Simulation summary

| Crystal | Theory | Remark | Minimum energy thermochemically required for the reaction at 0 K [eV] |
|---|---|---|---|
| gas-phase dissociative electron attachment e⁻ + MoO2(OMe) → MoO(OMe) + O⁻ | ωB97M-V//ωB97X-D3(BJ) | not checked against measurements | 4.70 |
| gas-phase dissociative ionization e⁻ + GeHMe → GeH⁺ + CH3 + 2 e⁻ | B2GP-PLYP-D3(BJ)//ωB97X-D3(BJ) | not checked against measurements | 10.38 |